Calculated properties

reaction [Cr(H2O)6]³⁺ + C2H7NO ⇌ [Cr(C2H8NO)(OH)(H2O)4]³⁺ + H2O in aqueous solution, ligand, in any protonation state: ethanolamine / ωB97M-V/SMD//B3LYP-D4 with 12 explicit outer waters (remark: this method missed its lab check; the method's mean absolute error on like measurements is 2.5 log units) / log10 of the binding constant at 25 °C 3.8 / standard Gibbs energy of reaction at 25 °C -21.9 kJ/mol
aqueous complex-formation reaction Pb(C2H3O2)(H2O)3⁺ + C2H3O2⁻ = Pb(C2H3O2)2(H2O)⁰ + 2 H2O, ligand, in any protonation state: acetate / ωB97M-V/SMD//B3LYP-D4 with 12 explicit outer waters plus a DLPNO-CCSD(T) correction found without them (remark: the same calculation in ωB97M-V/SMD missed its lab check; the method's mean absolute error on like measurements is 2.3 log units) / log10 of the binding constant at 25 °C 3.5
ligand substitution [In(H2O)6]³⁺ + C5H8NO2⁻ → [In(C5H8NO2)(H2O)4]²⁺ + 2 H2O in water, ligand, in any protonation state: L-prolinate / r2SCAN-D4/SMD//B3LYP-D4 with no outer waters (remark: the same calculation in ωB97M-V/SMD missed its lab check; the method's mean absolute error on like measurements is 10.1 log units) / log10 of the binding constant at 25 °C 19.0
reaction [Co(H2O)6]²⁺ + C7H5N2⁻ ⇌ [Co(C7H6N2)(OH)(H2O)3]⁺ + 2 H2O in aqueous solution, ligand, in any protonation state: benzimidazole / r2SCAN-D4/SMD//B3LYP-D4 with 12 explicit outer waters (remark: the same calculation in ωB97M-V/SMD missed its lab check; the method's mean absolute error on like measurements is 2.9 log units) / log10 of the binding constant at 25 °C 8.3
formation of [Hg(NO3)2(H2O)4] from [Hg(NO3)(H2O)5]⁺ and NO3⁻ in aqueous solution with loss of H2O, ligand, in any protonation state: nitrate / PBE0-D3(BJ)/SMD//B3LYP-D4 with no outer waters (remark: the same calculation in ωB97M-V/SMD missed its lab check; the method's mean absolute error on like measurements is 10.0 log units) / log10 of the binding constant at 25 °C 0.7
the aqueous equilibrium [Ru(SO4)(H2O)5] + SO4²⁻ ⇌ [Ru(SO4)2(H2O)4]²⁻ + H2O, ligand, in any protonation state: sulfate / r2SCAN-D4/SMD//B3LYP-D4 with no outer waters (remark: the same calculation in ωB97M-V/SMD missed its lab check; the method's mean absolute error on like measurements is 10.1 log units; a structure keeps a stray imaginary mode) / log10 of the binding constant at 25 °C 9.7
ligand substitution in water ([Au(C3H4N2)(H2O)]⁺ + C3H4N2 ⇄ [Au(C3H4N2)2]⁺ + H2O), ligand, in any protonation state: imidazole / DLPNO-CCSD(T)/CBS//B3LYP-D4 plus ωB97M-V/SMD solvation with no outer waters (remark: the same calculation in ωB97M-V/SMD missed its lab check; the method's mean absolute error on like measurements is 9.5 log units) / log10 of the binding constant at 25 °C 12.3
displacement of 2 H2O from aqueous [V(H2O)6]³⁺ by one C6H4O2²⁻ ion to form [V(C6H4O2)(H2O)4]⁺, ligand, in any protonation state: catecholate / PBE0-D3(BJ)/SMD//B3LYP-D4 with 12 explicit outer waters (remark: the same calculation in ωB97M-V/SMD missed its lab check; the method's mean absolute error on like measurements is 3.3 log units) / log10 of the binding constant at 25 °C 24.1
reaction [Ga(H2O)6]³⁺ + C6H15NO3 ⇌ [Ga(C6H15NO3)(H2O)5]³⁺ + H2O in aqueous solution, ligand, in any protonation state: triethanolamine / LC-ωPBE-D3(BJ)/SMD//B3LYP-D4 with no outer waters (remark: the same calculation in ωB97M-V/SMD missed its lab check; the method's mean absolute error on like measurements is 10.4 log units) / log10 of the binding constant at 25 °C 13.7
reaction [V(H2O)6]³⁺ + NH2OH ⇌ [V(NH2OH)(H2O)5]³⁺ + H2O in aqueous solution, ligand, in any protonation state: hydroxylamine / PBE0-D3(BJ)/SMD//B3LYP-D4 with 12 explicit outer waters (remark: the same calculation in ωB97M-V/SMD missed its lab check; the method's mean absolute error on like measurements is 3.3 log units) / log10 of the binding constant at 25 °C 4.5
aqueous equilibrium [Mn(SO4)(H2O)5] + SO4²⁻ ⇌ [Mn(SO4)2(H2O)4]²⁻ + H2O, ligand, in any protonation state: sulfate / r2SCAN-D4/SMD//B3LYP-D4 with 12 explicit outer waters (remark: the same calculation in ωB97M-V/SMD missed its lab check; the method's mean absolute error on like measurements is 2.9 log units) / log10 of the binding constant at 25 °C -0.3
aqueous equilibrium [Hg(SO4)(H2O)5] + SO4²⁻ ⇌ [Hg(SO4)2(H2O)4]²⁻ + H2O, ligand, in any protonation state: sulfate / r2SCAN-D4/SMD//B3LYP-D4 with no outer waters (remark: the same calculation in ωB97M-V/SMD missed its lab check; the method's mean absolute error on like measurements is 10.1 log units) / log10 of the binding constant at 25 °C 8.9
the aqueous equilibrium [Ce(H2O)9]⁴⁺ + C6H5O7³⁻ ⇌ [Ce(C6H5O7)(H2O)5]⁺ + 4 H2O, ligand, in any protonation state: citrate / r2SCAN-D4/SMD//B3LYP-D4 with 12 explicit outer waters (remark: the same calculation in ωB97M-V/SMD missed its lab check; the method's mean absolute error on like measurements is 2.9 log units) / log10 of the binding constant at 25 °C 26.1
reaction [Ce(H2O)8]³⁺ + C6H15NO3 ⇌ [Ce(C6H15NO3)(H2O)5]³⁺ + 3 H2O in aqueous solution, ligand, in any protonation state: triethanolamine / PBE0-D3(BJ)/SMD//B3LYP-D4 with 12 explicit outer waters (remark: the same calculation in ωB97M-V/SMD missed its lab check; the method's mean absolute error on like measurements is 3.3 log units) / log10 of the binding constant at 25 °C 5.1
substitution of C3H4N2 for H2O in aqueous [Co(C3H4N2)2(H2O)4]²⁺ to form [Co(C3H4N2)3(H2O)3]²⁺, ligand, in any protonation state: imidazole / ωB97M-V/SMD//B3LYP-D4 with 12 explicit outer waters (remark: this method missed its lab check; the method's mean absolute error on like measurements is 2.5 log units) / log10 of the binding constant at 25 °C 2.8 / standard Gibbs energy of reaction at 25 °C -16.1 kJ/mol
aqueous reaction [V(H2O)6]3+ + C2H4O7P24- ⇄ [V(C2H5O7P2)(OH)(H2O)3]- + 2 H2O, ligand, in any protonation state: 1-hydroxyethane-1,1-diphosphonate / LC-ωPBE-D3(BJ)/SMD//B3LYP-D4 with no outer waters (remark: the same calculation in ωB97M-V/SMD missed its lab check; the method's mean absolute error on like measurements is 10.4 log units) / log10 of the binding constant at 25 °C 52.8
the aqueous equilibrium [Ca(H2O)9]²⁺ + C10H12N2O8⁴⁻ ⇌ [Ca(C10H12N2O8)(H2O)2]²⁻ + 7 H2O, ligand, in any protonation state: ethylenediaminetetraacetate / LC-ωPBE-D3(BJ)/SMD//B3LYP-D4 with no outer waters (remark: the same calculation in ωB97M-V/SMD missed its lab check; the method's mean absolute error on like measurements is 10.4 log units) / log10 of the binding constant at 25 °C 39.7
aqueous-phase reaction [Pb(NH3)(H2O)5]²⁺ + NH3 → [Pb(NH3)2(H2O)3]²⁺ + 2 H2O / ωB97M-V/SMD//B3LYP-D4 with 12 explicit outer waters (remark: this method missed its lab check; the method's mean absolute error on like measurements is 2.5 log units) / log10 of the binding constant at 25 °C 3.5 / standard Gibbs energy of reaction at 25 °C -19.9 kJ/mol
reaction [Cd(C2O4)(H2O)4] + C2O4²⁻ ⇌ [Cd(C2O4)2(H2O)2]²⁻ + 2 H2O in aqueous solution, ligand, in any protonation state: oxalate / r2SCAN-D4/SMD//B3LYP-D4 with no outer waters (remark: the same calculation in ωB97M-V/SMD missed its lab check; the method's mean absolute error on like measurements is 10.1 log units) / log10 of the binding constant at 25 °C 9.3
aqueous equilibrium [Co(NO3)2(H2O)3] + NO3⁻ ⇌ [Co(NO3)3(H2O)3]⁻, ligand, in any protonation state: nitrate / PBE0-D3(BJ)/SMD//B3LYP-D4 with 12 explicit outer waters (remark: the same calculation in ωB97M-V/SMD missed its lab check; the method's mean absolute error on like measurements is 3.3 log units) / log10 of the binding constant at 25 °C -0.5
aqueous-phase displacement of H2O from the [RuI(H2O)5]²⁺ ion by I⁻ to form [RuI2(H2O)4]⁺ / r2SCAN-D4/SMD//B3LYP-D4 with 12 explicit outer waters (remark: the same calculation in ωB97M-V/SMD missed its lab check; the method's mean absolute error on like measurements is 2.9 log units) / log10 of the binding constant at 25 °C 2.4
aqueous complex formation ([Co(H2PO4)(H2O)5]^2+ + H2PO4^- = [Co(H2PO4)2(H2O)4]^+ + H2O), ligand, in any protonation state: phosphate / ωB97M-V/C-PCM//B3LYP-D4 with no outer waters (remark: the same calculation in ωB97M-V/SMD missed its lab check) / log10 of the binding constant at 25 °C 17.9
reaction [In(C6H5N3)(H2O)5]³⁺ + C6H5N3 ⇌ [In(C6H5N3)2(H2O)4]³⁺ + H2O in aqueous solution, ligand, in any protonation state: benzotriazole / LC-ωPBE-D3(BJ)/SMD//B3LYP-D4 with no outer waters (remark: the same calculation in ωB97M-V/SMD missed its lab check; the method's mean absolute error on like measurements is 10.4 log units) / log10 of the binding constant at 25 °C 2.5
displacement of 2 H2O from aqueous [Rh(H2O)6]³⁺ by one C3H2O4²⁻ ion to form [Rh(C3H2O4)(H2O)4]⁺, ligand, in any protonation state: malonate / ωB97M-V/C-PCM//B3LYP-D4 with no outer waters (remark: the same calculation in ωB97M-V/SMD missed its lab check) / log10 of the binding constant at 25 °C 43.1
the aqueous equilibrium [Au(NH2OH)(H2O)]⁺ + NH2OH ⇌ [Au(NH2OH)2]⁺ + H2O, ligand, in any protonation state: hydroxylamine / ωB97M-V/SMD//B3LYP-D4 with no outer waters (remark: this method missed its lab check; the method's mean absolute error on like measurements is 9.3 log units) / log10 of the binding constant at 25 °C 8.7 / standard Gibbs energy of reaction at 25 °C -49.8 kJ/mol
aqueous equilibrium [Ce(H2O)9]⁴⁺ + Br⁻ ⇌ [CeBr(H2O)8]³⁺ + H2O / ωB97M-V/SMD//B3LYP-D4 with no outer waters (remark: this method missed its lab check; the method's mean absolute error on like measurements is 9.3 log units) / log10 of the binding constant at 25 °C 6.1 / standard Gibbs energy of reaction at 25 °C -34.9 kJ/mol
reaction [Ti(H2O)6]³⁺ + C6H5O7³⁻ = [Ti(C6H6O7)(OH)(H2O)2] + 3 H2O in water, ligand, in any protonation state: citrate / ωB97M-V/SMD//B3LYP-D4 with no outer waters (remark: this method missed its lab check; the method's mean absolute error on like measurements is 9.3 log units) / log10 of the binding constant at 25 °C 33.8 / standard Gibbs energy of reaction at 25 °C -193.1 kJ/mol
reaction [Ru(C2H8N2)2(H2O)2]³⁺ + C2H8N2 ⇌ [Ru(C2H8N2)3]³⁺ + 2 H2O in aqueous solution, ligand, in any protonation state: ethylenediamine / PBE0-D3(BJ)/SMD//B3LYP-D4 with no outer waters (remark: the same calculation in ωB97M-V/SMD missed its lab check; the method's mean absolute error on like measurements is 10.0 log units) / log10 of the binding constant at 25 °C 21.8
reaction [Ba(H2O)9]²⁺ + C3H2O4²⁻ ⇌ [Ba(C3H2O4)(H2O)8] + H2O in aqueous solution, ligand, in any protonation state: malonate / r2SCAN-D4/SMD//B3LYP-D4 with no outer waters (remark: the same calculation in ωB97M-V/SMD missed its lab check; the method's mean absolute error on like measurements is 10.1 log units) / log10 of the binding constant at 25 °C 5.2
reaction [VO(H2O)5]²⁺ + C2H4NO2⁻ ⇌ [VO(C2H4NO2)(H2O)3]⁺ + 2 H2O in aqueous solution, ligand, in any protonation state: glycinate / r2SCAN-D4/SMD//B3LYP-D4 with 12 explicit outer waters (remark: the same calculation in ωB97M-V/SMD missed its lab check; the method's mean absolute error on like measurements is 2.9 log units; a structure keeps a stray imaginary mode) / log10 of the binding constant at 25 °C 9.0
reaction [Ce(H2O)8]³⁺ + C7H5O2⁻ ⇌ [Ce(C7H5O2)(H2O)7]²⁺ + H2O in aqueous solution, ligand, in any protonation state: benzoate / r2SCAN-D4/SMD//B3LYP-D4 with no outer waters (remark: the same calculation in ωB97M-V/SMD missed its lab check; the method's mean absolute error on like measurements is 10.1 log units; Ce's f orbital was held fixed, which can move it by several kJ/mol) / log10 of the binding constant at 25 °C 7.7